First-principles data

formula & symmetry & case & functional & remark & result & measured \\
\hline
ZrNiSi2 & Cmcm & (001) surface, 13.4 Å film & HSE06 & doubtful: it includes the strain energy of another functional's geometry & γ_surf 1.58 J/m2 & - \\
zeta′-Au5Sn(10-10) surface & - & 8.8 Å thick layer & HISS & - & computed energy band gap 0.00 eV & bulk Au5Sn (R32): band gap = 0 eV (a metal, no gap) \\
Rh2ZnSn4 & R-3m & (10-11) surface, 3.7 Å film & PBEsol & - & DOS within ~0.2 eV of E_F 0.657 states/eV per atom & - \\
PtTe5 & P2/m & - & LDA & - & DOS within ~0.2 eV of E_F 0.281 states/eV per atom & - \\
ZrSi2-type hafnium digermanide(100) surface & - & 7.6 Å thick layer & PET-OMat-S (machine-learned potential) & - & γ_surf 1.47 J/m2 & - \\
Ba2IrAgC & P4/mmm, #123 & neutral barium vacancy (VBa), supercell size: 30 atoms & r2SCAN & - & DOS within ~0.4 eV of E_F 0.355 states/eV per atom & - \\
CaAg2SiSe4(100) surface & I222, #23 & 10.6 Å thick layer & HSE06 & - & E_vac − E_VBM 5.76 eV & - \\
MgZn3O4 & P21/m & - & PBEsol & - & volume per atom 9.6 Å³/atom & - \\
Mn2Ga2Sn & P-3m1, #164 & - & r2SCAN & - & volume per atom 17.6 Å³/atom & - \\
LiCrGe2O6 & C2/c, #15 & - & HSE06 & - & unit-cell edge length a 10.13 angstrom; unit-cell parameter b 8.609 angstrom; lattice constant c 5.497 angstrom; theoretical density 4.465 g cm⁻³; mean distance to the closest neighbouring atom 1.787 angstrom; β (conventional cell) 111.3 degrees & - \\
HfTaSi2C4 & P3m1, #156 & - & PBEsol & without LO-TO splitting & top zone-centre optical mode 807 1/cm & - \\
HgInPSe(11-20) surface & R3m, #160 & 6.3 Å thick layer & HSE06 & - & computed energy band gap 1.72 eV & - \\
Ni4Au2Cu2Ag & Cm & - & HISS & - & computed energy band gap 0.00 eV & - \\
RbK2TiCl6 & R-3, #148 & - & HSE06 & - & volume per atom 31.8 Å³/atom & - \\
ScTeSe & Cmcm & P substituting for Te, 25% P & PBEsol & - & DOS within ~0.4 eV of E_F 0.274 states/eV per atom & - \\
Ta2AlC(11-20) surface & R3m, #160 & 9.2 Å thick layer & HSE06 & - & work function φ 3.65 eV & - \\
Pt3Pd3S11Cl & C2/m, #12 & middle one of the dopant pairs & r2SCAN+D3(BJ) & - & minimum Cl–Cl separation 4.671 angstrom & - \\
BaAgF5 & P-1, #2 & bromine substituting for fluorine (BrF) (site 2 of 5), substitution level 1/20 & r2SCAN & - & computed widest DOS gap near the Fermi level E_F 4.646 eV; computed energy gap between occupied and unoccupied states 1.184 eV & - \\
TaW3S2Se6 & P3m1, #156 & bismuth substituting for sulfur (BiS) (site 2 of 2), substitution level 1/6 & r2SCAN+D3(BJ) & - & unit-cell edge length a 3.316 angstrom; lattice constant c 25.98 angstrom; doped-site bond distance d_avg, averaged over the 3 nearest neighbours 2.878 angstrom; relative change in mean atomic volume 1.933 % & - \\
Ti4BiN2S & P-6m2, #187 & - & PBEsol & - & DOS within ~0.2 eV of E_F 0.531 states/eV per atom; G_VRH 80.45 GPa; Hill Young's modulus E_H 206.4 GPa; C11 274.2 GPa; C12 120.3 GPa; C13 100.6 GPa & - \\
ordered Nb3Te0.5S0.5 & Pm-3, #200 & - & PBEsol & - & volume per atom 16.7 Å³/atom & - \\
V3SiC & Cmcm, #63 & - & PBEsol & without LO-TO splitting & top zone-centre optical mode 749 1/cm & - \\
Ni2Au3CuSn6 & P-31m, #162 & zinc substituting for gold (ZnAu) (next to 2 Ni and 6 Sn), substitution level 1/9 & r2SCAN & - & DOS within ~0.4 eV of E_F 0.379 states/eV per atom & - \\
SrAs3 (strontium triarsenide) & C2/m, #12 & - & r2SCAN & - & ΔH_f -0.74 eV per atom & - \\